DFT results

- SiOCH, modeled as methylated amorphous SiO<sub>2</sub> with 2.8 Si-CH<sub>3</sub> and 1.4 OH per nm², reaction O-H* + WF6 → O-WF5* + HF, 10 Pa gas pressure, 1.45 nm² cell: transition-state theory on ωB97M-V//r²SCAN+rVV10 (remark: r2SCAN+rVV10 missed its lab check on sticking probabilities; one patch of a glass that a learned potential made; the slab may have a lower form) Arrhenius activation energy of the reaction from the adsorbed state at 250 °C 0.85 eV, log k (base 10, k in s⁻¹) for the surface reaction from the adsorbed state at 250 °C 3.0, lg(k<sub>rev</sub>/s⁻¹), T = 250 °C 3.6, log10 of the reactive sticking coefficient at 250 °C -8.9